Calculated properties

| formula | space group | method | result |
|---|---|---|---|
| VSb | Cmcm | r2SCAN+rVV10 | maximum magnetic moment on an individual atom 2.17 μ_B; saturation magnetisation μ_0M_s 0.00 T; abs(P(EF)) 0.00 %; min(E_non-FM) − EFM -194.2 meV per magnetic atom |
| Ba2Sm2Mn4O11 | Ibam | DFT-r2SCAN | K0 139 GPa |
| BiCu2O2(PO4) | Pnma | r2SCAN+rVV10 | magnetization M 0.0 Bohr magnetons per atom |
| Fe18O25(OH)4 | C2 | r2SCAN+U+rVV10 | ΔEf -1.6 eV/atom |